Simulation summary

- GaMe2(OiPr) adsorbed on bare Cu(111), molecular adsorption, coverage 0.67 nm⁻²: rev-vdW-DF2 shortest O-Cu bond length between adsorbate and surface 1.98 Å